Y2GeS [R-3m, rhombohedral], temperature: 300 / PET-OMAD, anharmonic (SCPH), on a structure that the potential relaxed and DFT didn't / lowest static mode wavenumber in the superlattice at room temperature from SCPH using a machine-learned force field: 67 cm-1 / SCPH static frequency of the lowest cell-doubling phonon at room temperature with an MLIP: 72 cm-1 / anharmonicity measure σ including zero-point motion at room temperature from SCPH with a machine-learned potential: 0.18 / F_vib(300 K, SCPH, MLIP): -16.1 meV/atom / dynamical stabilization temperature (SCPH, machine-learned potential): 0.0 K / anharmonicity measure σ^A at room temperature without zero-point motion (SCPH, machine-learned potential): 0.18
ScCuSe2 [P2_1/m, monoclinic], temperature: 300 / PET-MAD, anharmonic (SCPH), on a structure that the potential relaxed and DFT didn't / lowest static mode wavenumber in the superlattice at room temperature from SCPH using a machine-learned force field: 37 cm-1 / SCPH static frequency of the lowest cell-doubling phonon at room temperature with an MLIP: 38 cm-1 / static frequency of the lowest-lying zone-centre optic mode, provided it is polar, at room temperature by SCPH with a machine-learning interatomic potential: 55 cm-1 / anharmonicity measure σ including zero-point motion at room temperature from SCPH with a machine-learned potential: 0.29 / F_vib(300 K, SCPH, MLIP): -29.9 meV/atom / dynamical stabilization temperature (SCPH, machine-learned potential): 0.0 K
Mo2NH [R-3m, rhombohedral], temperature: 300 / PET-OMAD, anharmonic (SCPH), on a structure that the potential relaxed and DFT didn't / lowest static mode wavenumber in the superlattice at room temperature from SCPH using a machine-learned force field: 135 cm-1 / SCPH static frequency of the lowest cell-doubling phonon at room temperature with an MLIP: 135 cm-1 / degree of anharmonicity σ at room temperature from SCPH with a machine-learning potential: 0.27 / F_vib(300 K, SCPH, MLIP): 71.0 meV/atom / dynamical stabilization temperature (SCPH, machine-learned potential): 0.0 K
Rh3H8 [Pm-3m, cubic], temperature: 300 / PET-MAD, anharmonic (SCPH), on a structure that the potential relaxed and DFT didn't / lowest static mode wavenumber in the superlattice at room temperature from SCPH using a machine-learned force field: 76 cm-1 / SCPH static frequency of the lowest cell-doubling phonon at room temperature with an MLIP: 76 cm-1 / anharmonicity measure σ including zero-point motion at room temperature from SCPH with a machine-learned potential: 0.53 / F_vib(300 K, SCPH, MLIP): 121.6 meV/atom / dynamical stabilization temperature (SCPH, machine-learned potential): 0.0 K / anharmonicity measure σ^A at room temperature without zero-point motion (SCPH, machine-learned potential): 0.35
vacancy-ordered double perovskite Cs2TeI6, temperature: 300 / PET-OMAD, anharmonic (SCPH) (on a structure that the potential relaxed and DFT didn't) / lowest static mode wavenumber in the superlattice at room temperature from SCPH using a machine-learned force field: 14 cm-1 / SCPH static frequency of the lowest cell-doubling phonon at room temperature with an MLIP: 15 cm-1 / degree of anharmonicity σ at room temperature from SCPH with a machine-learning potential: 0.36 / F_vib(300 K, SCPH, MLIP): -111.2 meV/atom / dynamical stabilization temperature (SCPH, machine-learned potential): 0.0 K
LaLiTe2 [R-3m, rhombohedral], temperature: 300 / PET-MAD, anharmonic (SCPH), on a structure that the potential relaxed and DFT didn't / lowest static mode wavenumber in the superlattice at room temperature from SCPH using a machine-learned force field: 13 cm-1 / SCPH static frequency of the lowest cell-doubling phonon at room temperature with an MLIP: 19 cm-1 / degree of anharmonicity σ at room temperature from SCPH with a machine-learning potential: 0.33 / F_vib(300 K, SCPH, MLIP): -58.3 meV/atom / dynamical stabilization temperature (SCPH, machine-learned potential): 0.0 K
A15 Nb3Pt [Pm-3n], temperature: 300 / PET-OMAD, anharmonic (SCPH) (on a structure that the potential relaxed and DFT didn't) / lowest static mode wavenumber in the superlattice at room temperature from SCPH using a machine-learned force field: 49 cm-1 / SCPH static frequency of the lowest cell-doubling phonon at room temperature with an MLIP: 65 cm-1 / degree of anharmonicity σ at room temperature from SCPH with a machine-learning potential: 0.16 / F_vib(300 K, SCPH, MLIP): -34.1 meV/atom / dynamical stabilization temperature (SCPH, machine-learned potential): 0.0 K
LiZn4P3 [R-3m], temperature: 300 / PET-OMAD, anharmonic (SCPH) (on a structure that the potential relaxed and DFT didn't) / lowest static mode wavenumber in the superlattice at room temperature from SCPH using a machine-learned force field: -36 cm-1 / SCPH static frequency of the lowest cell-doubling phonon at room temperature with an MLIP: -24 cm-1 / static frequency of the lowest-lying zone-centre optic mode, provided it is polar, at room temperature by SCPH with a machine-learning interatomic potential: -36 cm-1 / degree of anharmonicity σ at room temperature from SCPH with a machine-learning potential: 0.40 / dynamical stabilization temperature (SCPH, machine-learned potential): 930 K